Calculated properties

With hybrid DFT (HSE06), we obtain for an O(C)-P(Si) pair in 4H-SiC (lowest-energy configuration for each charge state) (remark: not checked against measurements) a formation energy relative to the unstrained crystal at -1.5% hydrostatic volume strain, charge +2, Fermi energy at the valence band edge of -6 meV, a formation energy relative to the unstrained crystal at +1.5% hydrostatic volume strain, charge +2, Fermi energy at the valence band edge of 6 meV, an E_form(ε_biax = -2%) − E_form(ε_biax = 0), (001) plane, q = +2, E_F = E_V of 250 meV, an E_form(ε_biax = +2%) − E_form(ε_biax = 0), (001) plane, q = +2, E_F = E_V of 46 meV, a strain-induced shift in formation energy for the lowest-energy defect orientation, uniaxial stress along [100], -1% strain, q = +2, E_F = E_VBM of 64 meV and a strain-induced shift in formation energy for the lowest-energy defect orientation, uniaxial stress along [100], +1% strain, q = +2, E_F = E_VBM of -1 meV.
Calculations on Ir(Co) in hcp Co with RPBE (remark: this method missed its lab check) yield a formation energy relative to the unstrained crystal at -1.5% hydrostatic volume strain of 90 meV, a formation energy relative to the unstrained crystal at +1.5% hydrostatic volume strain of -86 meV, a formation energy shift under -2% in-plane biaxial strain on (001) of 206 meV, a formation energy shift under +2% in-plane biaxial strain on (001) of -173 meV, a formation energy change ΔE_form (uniaxial stress ∥ [100], -1% strain) of 28 meV and a formation energy change ΔE_form (uniaxial stress ∥ [100], +1% strain) of -25 meV.
With hybrid DFT (HSE06), we obtain for a Cu(Ga)-H(i) pair in zinc-blende GaAs (F-43m, no. 216) (lowest-energy configuration for each charge state) a formation energy relative to the unstrained crystal at -1.5% hydrostatic volume strain, defect charge 0 of 42 meV, a formation energy relative to the unstrained crystal at +1.5% hydrostatic volume strain, defect charge 0 of -42 meV, an E_f(ε) − E_f(0) for charge state q = 0, biaxial strain ε = -2% in the (001) plane, most favorable orientation of -22 meV, an E_f(ε) − E_f(0) for charge state q = 0, biaxial strain ε = +2% in the (001) plane, most favorable orientation of -140 meV, a formation enthalpy change of the defect in charge state 0 with uniaxial loading along [110] to -1% strain, preferred orientation of -34 meV and a formation enthalpy change of the defect in charge state 0 with uniaxial loading along [110] to +1% strain, preferred orientation of -41 meV.
Calculations on vanadium in an interstitial position in zinc-blende Si0.5Ge0.5 (F-43m, no. 216) (atomically ordered alloy, global-minimum geometry for each charge state q) with hybrid DFT (HSE06) (remark: the spin is unsure; not checked against measurements) yield a formation energy relative to the unstrained crystal at -1.5% hydrostatic volume strain, charge +1, Fermi energy at the valence band edge of 80 meV, a formation energy relative to the unstrained crystal at +1.5% hydrostatic volume strain, charge +1, Fermi energy at the valence band edge of -76 meV, a formation energy shift for q = +1 at E_F = E_V under -2% in-plane biaxial strain on (001), energetically preferred orientation of 204 meV, a formation energy shift for q = +1 at E_F = E_V under +2% in-plane biaxial strain on (001), energetically preferred orientation of 17 meV, a strain-induced shift in formation energy for the lowest-energy defect orientation, uniaxial stress along [110], -1% strain, q = +1, E_F = E_VBM of 98 meV and a strain-induced shift in formation energy for the lowest-energy defect orientation, uniaxial stress along [110], +1% strain, q = +1, E_F = E_VBM of 2 meV.
Calculations on Si on Hf's site in monoclinic HfO2 (P21/c) (in its lowest form at each charge) with hybrid DFT (HSE06) (remark: not checked against measurements) yield a formation energy relative to the unstrained crystal at -1.5% hydrostatic volume strain, defect charge 0 of -5 meV, a formation energy relative to the unstrained crystal at +1.5% hydrostatic volume strain, defect charge 0 of -3 meV, a change in defect formation energy at +2% biaxial strain in the (001) plane for charge state 0 of 61 meV, a ΔE_f (q = 0) at -1% strain under uniaxial stress along [100] of 32 meV and a ΔE_f (q = 0) at +1% strain under uniaxial stress along [100] of -40 meV.
Calculations on Ni(i) in diamond-cubic Ge (lowest-energy configuration for each charge state) with hybrid DFT (HSE06) yield a formation energy relative to the unstrained crystal at -1.5% hydrostatic volume strain, defect charge 0 of 48 meV, a formation energy relative to the unstrained crystal at +1.5% hydrostatic volume strain, defect charge 0 of -44 meV, an E_f(ε) − E_f(0) for charge state q = 0, biaxial strain ε = -2% in the (001) plane, most favorable orientation of 84 meV, an E_f(ε) − E_f(0) for charge state q = 0, biaxial strain ε = +2% in the (001) plane, most favorable orientation of -77 meV, a formation enthalpy change of the defect in charge state 0 with uniaxial loading along [110] to -1% strain, preferred orientation of 12 meV and a formation enthalpy change of the defect in charge state 0 with uniaxial loading along [110] to +1% strain, preferred orientation of -29 meV.
Calculations on O(i) in beta-Ga2O3 (C2/m, no. 12) (lowest-energy configuration for each charge state) with hybrid DFT (HSE06) (remark: not checked against measurements) yield a formation energy relative to the unstrained crystal at -1.5% hydrostatic volume strain, defect charge 0 of 151 meV, a formation energy relative to the unstrained crystal at +1.5% hydrostatic volume strain, defect charge 0 of -145 meV, a change in defect formation energy at -2% biaxial strain in the (001) plane for charge state 0 of 288 meV, a change in defect formation energy at +2% biaxial strain in the (001) plane for charge state 0 of -274 meV, a ΔE_f (q = 0) at -1% strain under uniaxial stress along [100] of -4 meV and a ΔE_f (q = 0) at +1% strain under uniaxial stress along [100] of 4 meV.
With hybrid DFT (HSE06), we obtain for a F(i)-H(i) pair in alpha-quartz SiO2 (lowest-energy configuration for each charge state) (remark: the pair may not be bound; not checked against measurements) a formation energy relative to the unstrained crystal at -1.5% hydrostatic volume strain, charge -2, Fermi energy at the valence band edge of 79 meV, a formation energy relative to the unstrained crystal at +1.5% hydrostatic volume strain, charge -2, Fermi energy at the valence band edge of -78 meV, an E_form(ε_biax = -2%) − E_form(ε_biax = 0), (001) plane, q = -2, E_F = E_V of 192 meV, an E_form(ε_biax = +2%) − E_form(ε_biax = 0), (001) plane, q = -2, E_F = E_V of -173 meV, a strain-induced shift in formation energy for the lowest-energy defect orientation, uniaxial stress along [100], -1% strain, q = -2, E_F = E_VBM of 36 meV and a strain-induced shift in formation energy for the lowest-energy defect orientation, uniaxial stress along [100], +1% strain, q = -2, E_F = E_VBM of -73 meV.
With hybrid DFT (HSE06), we obtain for Zn(Si) in diamond cubic Si (Fd-3m, no. 227) (lowest-energy configuration for each charge state) (remark: the spin is unsure) a formation energy relative to the unstrained crystal at -1.5% hydrostatic volume strain, defect charge 0 of 32 meV, a formation energy relative to the unstrained crystal at +1.5% hydrostatic volume strain, defect charge 0 of -35 meV, an E_f(ε) − E_f(0) for charge state q = 0, biaxial strain ε = -2% in the (001) plane, most favorable orientation of -110 meV, an E_f(ε) − E_f(0) for charge state q = 0, biaxial strain ε = +2% in the (001) plane, most favorable orientation of -140 meV, a formation enthalpy change of the defect in charge state 0 with uniaxial loading along [110] to -1% strain, preferred orientation of -21 meV and a formation enthalpy change of the defect in charge state 0 with uniaxial loading along [110] to +1% strain, preferred orientation of -65 meV.
With hybrid DFT (HSE06), we obtain for bismuth incorporated on the aluminum sublattice in alpha-alumina (R-3c, #167) (lowest formation energy configuration for each q) (remark: the supercell may bias an open shell's anisotropy; not checked against measurements) a formation energy relative to the unstrained crystal at -1.5% hydrostatic volume strain, charge +1, Fermi energy at the valence band edge of 359 meV, a formation energy relative to the unstrained crystal at +1.5% hydrostatic volume strain, charge +1, Fermi energy at the valence band edge of -350 meV, an E_form(ε_biax = -2%) − E_form(ε_biax = 0), (001) plane, q = +1, E_F = E_V of 979 meV, an E_form(ε_biax = +2%) − E_form(ε_biax = 0), (001) plane, q = +1, E_F = E_V of -705 meV, a change in defect formation energy at -1% strain under uniaxial stress along [100], charge state +1, Fermi level at the VBM of 168 meV and a change in defect formation energy at +1% strain under uniaxial stress along [100], charge state +1, Fermi level at the VBM of -127 meV.
Calculations on a C(N)-V(Al) pair in wurtzite AlN (lowest-energy configuration for each charge state) with hybrid DFT (HSE06) (remark: the pair may not be bound; not checked against measurements) yield a formation energy relative to the unstrained crystal at -1.5% hydrostatic volume strain, charge -3, Fermi energy at the valence band edge of 180 meV, a formation energy relative to the unstrained crystal at +1.5% hydrostatic volume strain, charge -3, Fermi energy at the valence band edge of -196 meV, an E_form(ε_biax = -2%) − E_form(ε_biax = 0), (001) plane, q = -3, E_F = E_V of 954 meV, an E_form(ε_biax = +2%) − E_form(ε_biax = 0), (001) plane, q = -3, E_F = E_V of -1132 meV, a strain-induced shift in formation energy for the lowest-energy defect orientation, uniaxial stress along [100], -1% strain, q = -3, E_F = E_VBM of 176 meV and a strain-induced shift in formation energy for the lowest-energy defect orientation, uniaxial stress along [100], +1% strain, q = -3, E_F = E_VBM of -235 meV.
With DFT (PBEsol), we obtain for Zn(Al) in θ-CuAl2 (I4/mcm, no. 140) (remark: not checked against measurements) a formation energy relative to the unstrained crystal at -1.5% hydrostatic volume strain of -12 meV, a formation energy relative to the unstrained crystal at +1.5% hydrostatic volume strain of 11 meV, a formation energy shift under -2% in-plane biaxial strain on (001) of 4 meV, a formation energy shift under +2% in-plane biaxial strain on (001) of -25 meV, a formation energy change ΔE_form (uniaxial stress ∥ [100], -1% strain) of 2 meV and a formation energy change ΔE_form (uniaxial stress ∥ [100], +1% strain) of -4 meV.
Calculations on Zr(La) in A-La2O3 (lowest-energy configuration for each charge state) with hybrid DFT (HSE06) (remark: not checked against measurements) yield a formation energy relative to the unstrained crystal at -1.5% hydrostatic volume strain, charge +1, Fermi energy at the valence band edge of -99 meV, a formation energy relative to the unstrained crystal at +1.5% hydrostatic volume strain, charge +1, Fermi energy at the valence band edge of 85 meV, an E_form(ε_biax = -2%) − E_form(ε_biax = 0), (001) plane, q = +1, E_F = E_V of -206 meV, an E_form(ε_biax = +2%) − E_form(ε_biax = 0), (001) plane, q = +1, E_F = E_V of 212 meV, a strain-induced shift in formation energy for the lowest-energy defect orientation, uniaxial stress along [100], -1% strain, q = +1, E_F = E_VBM of -30 meV and a strain-induced shift in formation energy for the lowest-energy defect orientation, uniaxial stress along [100], +1% strain, q = +1, E_F = E_VBM of 7 meV.
Calculations on Fe on In's site in bixbyite In2O3 (Ia-3) (in its lowest form at each charge) with hybrid DFT (HSE06) (remark: the supercell may bias an open shell's anisotropy; not checked against measurements) yield a formation energy relative to the unstrained crystal at -1.5% hydrostatic volume strain, charge +1, Fermi energy at the valence band edge of -128 meV, a formation energy relative to the unstrained crystal at +1.5% hydrostatic volume strain, charge +1, Fermi energy at the valence band edge of 118 meV, a formation energy shift for q = +1 at E_F = E_V under -2% in-plane biaxial strain on (001), energetically preferred orientation of -159 meV, a formation energy shift for q = +1 at E_F = E_V under +2% in-plane biaxial strain on (001), energetically preferred orientation of 161 meV, a strain-induced shift in formation energy for the lowest-energy defect orientation, uniaxial stress along [110], -1% strain, q = +1, E_F = E_VBM of -76 meV and a strain-induced shift in formation energy for the lowest-energy defect orientation, uniaxial stress along [110], +1% strain, q = +1, E_F = E_VBM of -22 meV.
Calculations on a V(In)-V(O) pair in Ga1 In1 O4 Zn1 (P2/m, no. 10) (ordered cation arrangement, most stable geometry at each charge q) with hybrid DFT (HSE06) (remark: the supercell may bias an open shell's anisotropy; not checked against measurements) yield a formation energy relative to the unstrained crystal at -1.5% hydrostatic volume strain, defect charge 0 of 61 meV, a formation energy relative to the unstrained crystal at +1.5% hydrostatic volume strain, defect charge 0 of -85 meV, a change in defect formation energy at -2% biaxial strain in the (001) plane for charge state 0 of -220 meV, a change in defect formation energy at +2% biaxial strain in the (001) plane for charge state 0 of 28 meV, a ΔE_f (q = 0) at -1% strain under uniaxial stress along [100] of -64 meV and a ΔE_f (q = 0) at +1% strain under uniaxial stress along [100] of 53 meV.
With hybrid DFT (HSE06), we obtain for Sn(Ga) in wurtzite GaN (P6_3mc, no. 186) (lowest-energy configuration for each charge state) (remark: not checked against measurements) a formation energy relative to the unstrained crystal at -1.5% hydrostatic volume strain, charge +1, Fermi energy at the valence band edge of 125 meV, a formation energy relative to the unstrained crystal at +1.5% hydrostatic volume strain, charge +1, Fermi energy at the valence band edge of -120 meV, an E_form(ε_biax = -2%) − E_form(ε_biax = 0), (001) plane, q = +1, E_F = E_V of 335 meV, an E_form(ε_biax = +2%) − E_form(ε_biax = 0), (001) plane, q = +1, E_F = E_V of -171 meV, a change in defect formation energy at -1% strain under uniaxial stress along [100], charge state +1, Fermi level at the VBM of 92 meV and a change in defect formation energy at +1% strain under uniaxial stress along [100], charge state +1, Fermi level at the VBM of -18 meV.
Calculations on Y(C) in C (Fd-3m, no. 227) (lowest-energy configuration for each charge state) with hybrid DFT (HSE06) (remark: the spin is unsure) yield a formation energy relative to the unstrained crystal at -1.5% hydrostatic volume strain, charge +1, Fermi energy at the valence band edge of 738 meV, a formation energy relative to the unstrained crystal at +1.5% hydrostatic volume strain, charge +1, Fermi energy at the valence band edge of -723 meV, a formation energy shift for q = +1 at E_F = E_V under -2% in-plane biaxial strain on (001), energetically preferred orientation of 1798 meV, a formation energy shift for q = +1 at E_F = E_V under +2% in-plane biaxial strain on (001), energetically preferred orientation of -1503 meV, a strain-induced shift in formation energy for the lowest-energy defect orientation, uniaxial stress along [110], -1% strain, q = +1, E_F = E_VBM of 314 meV and a strain-induced shift in formation energy for the lowest-energy defect orientation, uniaxial stress along [110], +1% strain, q = +1, E_F = E_VBM of -523 meV.
With DFT (PBEsol), we obtain for Ni(Au) in Au (Fm-3m, no. 225) (remark: this method missed its lab check) a formation energy relative to the unstrained crystal at -1.5% hydrostatic volume strain of -102 meV, a formation energy relative to the unstrained crystal at +1.5% hydrostatic volume strain of 94 meV, a formation energy shift under -2% in-plane biaxial strain on (111) of -99 meV, a formation energy shift under +2% in-plane biaxial strain on (111) of 71 meV, a formation energy change ΔE_form (uniaxial stress ∥ [100], -1% strain) of -4 meV and a formation energy change ΔE_form (uniaxial stress ∥ [100], +1% strain) of 5 meV.
Calculations on a C(N)-V(N) pair in beta-Si3N4 (lowest-energy configuration for each charge state) with hybrid DFT (HSE06) (remark: not checked against measurements) yield a formation energy relative to the unstrained crystal at -1.5% hydrostatic volume strain, charge +2, Fermi energy at the valence band edge of 209 meV, a formation energy relative to the unstrained crystal at +1.5% hydrostatic volume strain, charge +2, Fermi energy at the valence band edge of -223 meV, an E_form(ε_biax = -2%) − E_form(ε_biax = 0), (001) plane, q = +2, E_F = E_V of 550 meV, an E_form(ε_biax = +2%) − E_form(ε_biax = 0), (001) plane, q = +2, E_F = E_V of -787 meV, a strain-induced shift in formation energy for the lowest-energy defect orientation, uniaxial stress along [100], -1% strain, q = +2, E_F = E_VBM of 56 meV and a strain-induced shift in formation energy for the lowest-energy defect orientation, uniaxial stress along [100], +1% strain, q = +2, E_F = E_VBM of -165 meV.
Calculations on a C(B)-V(B) pair in B1 N1 (F-43m, no. 216) (lowest-energy configuration for each charge state) with hybrid DFT (HSE06) (remark: not checked against measurements) yield a formation energy relative to the unstrained crystal at -1.5% hydrostatic volume strain, defect charge 0 of -16 meV, a formation energy relative to the unstrained crystal at +1.5% hydrostatic volume strain, defect charge 0 of 5 meV, an E_f(ε) − E_f(0) for charge state q = 0, biaxial strain ε = -2% in the (001) plane, most favorable orientation of -133 meV, an E_f(ε) − E_f(0) for charge state q = 0, biaxial strain ε = +2% in the (001) plane, most favorable orientation of -97 meV, a formation enthalpy change of the defect in charge state 0 with uniaxial loading along [110] to -1% strain, preferred orientation of -51 meV and a formation enthalpy change of the defect in charge state 0 with uniaxial loading along [110] to +1% strain, preferred orientation of -57 meV.
Calculations on a B(Mg)-F(O) pair in rock-salt MgO (lowest-energy configuration for each charge state) with hybrid DFT (HSE06) (remark: not checked against measurements) yield a formation energy relative to the unstrained crystal at -1.5% hydrostatic volume strain, charge +2, Fermi energy at the valence band edge of 82 meV, a formation energy relative to the unstrained crystal at +1.5% hydrostatic volume strain, charge +2, Fermi energy at the valence band edge of -89 meV, a formation energy shift for q = +2 at E_F = E_V under -2% in-plane biaxial strain on (001), energetically preferred orientation of 180 meV, a formation energy shift for q = +2 at E_F = E_V under +2% in-plane biaxial strain on (001), energetically preferred orientation of -191 meV, a strain-induced shift in formation energy for the lowest-energy defect orientation, uniaxial stress along [110], -1% strain, q = +2, E_F = E_VBM of 70 meV and a strain-induced shift in formation energy for the lowest-energy defect orientation, uniaxial stress along [110], +1% strain, q = +2, E_F = E_VBM of 16 meV.